r2SCAN meta-GGA gives the (001) surface of NbV7O20 [P1] a surface energy per unit area of 0.17 J m-2. r2SCAN meta-GGA gives IrMg3O6 [R-3] a volume per atom of 10.8 A^3/atom. r2SCAN meta-GGA gives Sc2CO [P-6m2] a ΔH_f of -1.96 eV atom⁻¹. r2SCAN+U gives PdNiF6 [R-3] a D_calc of 4.94 g/cm3 and an E_compound − E_competing phases of -74 meV atom⁻¹. DD-r2SCANH with spin-orbit coupling predicts that Ga4Zn3CdSb4Te4 [Cm] has a calculated band gap E_g of 1.21 eV. an optimally tuned hybrid (PBE-based, with a spin-orbit correction) predicts that InLiO2 [I4_1/amd] has a calculated E_g^dir − E_g (optimally tuned hybrid) of 0.71 eV. r2SCAN+rVV10 predicts that BeF2 [C2/m] has a modulus of rigidity of 12 GPa and a modulus of elasticity in tension of 26 GPa. r2SCAN meta-GGA predicts that Sn7PbSr8K8HCl38F [P1] has a calculated fundamental gap including spin–orbit effects of 3.02 eV. the study of doping limits (r2SCAN, against HSE06's band edges) gives Ga2Zn2O5 [Cmcm] a p-type Fermi-level pinning energy above the valence-band maximum of 1.83 eV and an E_C − E_F at the n-type doping limit of -0.18 eV. DFT-LDA predicts that a (0001)-oriented surface of Rh5La6 [P-31m] has a WF of 3.31 eV. DD-r2SCANH with spin-orbit coupling predicts that Be2PoTe [I-42d] has a calculated band gap E_g of 2.09 eV. r2SCAN meta-GGA gives a (0 1 1)-oriented surface of B31 RhGe (slab: large) a ΔE_H* (r2SCAN) of -0.41 eV.